First-principles data

Within PBE, Cd₆Hg₂MgZnSe₁₀ (space group P1, no. 1) (remark: doubtful: it includes the strain energy of another functional's geometry) is found to have a mixing enthalpy with respect to Cm Cd₃HgZnSe₅ and Cm Cd₃HgMgSe₅ of 0.006 meV per atom.